DFT results

DFT (PBEsol) predicts that the (001) surface of Hf2CoAu [#11] (12.2 Å thick) has a mean density of states in a window of roughly ±0.2 eV centred on E_F of 0.609 states/eV per atom.
DFT (PBEsol) gives the (10-11) surface of ZrFe6Ge6 [#191] (11.3 Å thick) (remark: not the ground state) a mean density of states in a window of roughly ±0.2 eV centred on E_F of 0.901 states/eV per atom, a spin polarization P close to the Fermi level of -29.85 % and a largest local magnetic moment (spin contribution) of 2.021 μ_B.
v2-sregTM predicts that the (110) surface of Y2Nb2C3 [#12] (9.7 Å thick) has a mean density of states in a window of roughly ±0.2 eV centred on E_F of 0.508 states/eV per atom.
r2SCAN meta-GGA gives the (101) surface of Mg4AgGa5 [#123] (8.9 Å thick) a mean density of states in a window of roughly ±0.2 eV centred on E_F of 0.411 states/eV per atom.
r2SCAN meta-GGA gives a (100)-oriented film of PdAgF4 (~11 Å thick ({110} of the parent tetragonal lattice)) a mean density of states in a window of roughly ±0.2 eV centred on E_F of 0.263 states/eV per atom.
DFT-LDA gives Hf3Ti2C2N3 [#44] a mean density of states in a window of roughly ±0.2 eV centred on E_F of 0.305 states/eV per atom.
r2SCAN meta-GGA gives the (110) surface of Zr3Ag5 [#123] (7.1 Å thick) a mean density of states in a window of roughly ±0.2 eV centred on E_F of 0.690 states/eV per atom.
HSE12s gives the (001) surface of ZrTiN [#12] (19.7 Å thick) a mean density of states in a window of roughly ±0.2 eV centred on E_F of 0.602 states/eV per atom.
HSE06 hybrid DFT predicts that SrCaRhGa [#160] has a mean density of states in a window of roughly ±0.2 eV centred on E_F of 0.583 states/eV per atom.
optPBE-vdW gives the (001) surface of CoAl12 [#204] (3.7 Å thick) (remark: doubtful: the k-mesh, or the interpolation on it, may be too coarse) a mean density of states in a window of roughly ±0.2 eV centred on E_F of 0.554 states/eV per atom.
r2SCAN meta-GGA gives the (001) surface of Pd4Ag [#71] (13.8 Å thick) a mean density of states in a window of roughly ±0.2 eV centred on E_F of 1.658 states/eV per atom.
r2SCAN meta-GGA predicts that the (10-10) surface of SrNiSi2 [#166] (4.5 Å thick) (remark: doubtful) has a mean density of states in a window of roughly ±0.2 eV centred on E_F of 0.487 states/eV per atom.
DFT (PBEsol) gives a (001)-oriented film of MoNiB2 (ca. 13 Å thick, in the ordered crystal's own setting) a mean density of states in a window of roughly ±0.2 eV centred on E_F of 0.323 states/eV per atom.
r2SCAN meta-GGA predicts that the (100) surface of BaIn2Ga2 [#139] (9.5 Å thick) has a mean density of states in a window of roughly ±0.2 eV centred on E_F of 0.537 states/eV per atom.
AM05 predicts that Sc3As2S [#71] has a mean density of states in a window of roughly ±0.2 eV centred on E_F of 0.303 states/eV per atom.
v2-sregTM gives the (010) surface of Si4C3Ge [#31] (11.5 Å thick) a mean density of states in a window of roughly ±0.2 eV centred on E_F of 0.235 states/eV per atom.
r²SCAN+rVV10 gives a 2D form of PtPd2Te3Se3 [#146] (4 ML) a mean density of states in a window of roughly ±0.2 eV centred on E_F of 0.384 states/eV per atom.
rVV10+SOC predicts that MnCoSe2 [P-4m2] (remark: doubtful) has a mean density of states in a window of roughly ±0.2 eV centred on E_F of 0.994 states/eV per atom, a largest local magnetic moment (spin contribution) of 2.615 μ_B and a max. abs. orbital moment on a single atom of 0.084 μ_B.
HISS predicts that the (100) surface of CoPdNi [#12] (5.3 Å thick) has a mean density of states in a window of roughly ±0.2 eV centred on E_F of 0.223 states/eV per atom, a spin polarization P close to the Fermi level of 7.41 % and a largest local magnetic moment (spin contribution) of 2.378 μ_B.
HISS gives the (110) surface of Ca4Mg [#87] (13.6 Å thick) a mean density of states in a window of roughly ±0.2 eV centred on E_F of 1.003 states/eV per atom.
mBEEF gives the (100) surface of ZrIrAs [#44] (8.3 Å thick) a mean density of states in a window of roughly ±0.2 eV centred on E_F of 0.451 states/eV per atom.
DFT-LDA gives the (10-10) surface of Ti2Co3Ge [#194] (4.2 Å thick) a mean density of states in a window of roughly ±0.2 eV centred on E_F of 1.213 states/eV per atom.
HSE06 hybrid DFT predicts that the (100) surface of InBiS2 [#11] (12.5 Å thick) has a mean density of states in a window of roughly ±0.2 eV centred on E_F of 0.096 states/eV per atom.
DFT (PBEsol) predicts that the (110) surface of Sc3MoN4 [P2/c] (7.9 Å film) has a mean density of states in a window of roughly ±0.2 eV centred on E_F of 0.266 states/eV per atom.